DFT results

Within DFT-r2SCAN, a substitutional Ge impurity at the Al site (14-fold site) in Al₃Cu₂Ir (C2/m, No. 12) (1 out of 12) is found to have a N(E) within ~0.4 eV of EF of 0.258 states/eV per atom. A substitutional Pd impurity at the Pt site in L10 PtZn (P4/mmm, No. 123) (Pd doping level: 12.5%) was studied in DFT-PBE, where its N(E) within ~0.4 eV of EF equals 0.220 states/eV per atom. Within WC, Mo2CoPtSi8 (P2/m) is found to have a N(E) within ~0.4 eV of EF of 0.336 states/eV per atom. Within DFT (LDA), a substitutional Au impurity at the Cu site in Ag₂CuSn (Pmm2, No. 25) (Au doping level: 25%) is found to have a N(E) within ~0.4 eV of EF of 0.263 states/eV per atom.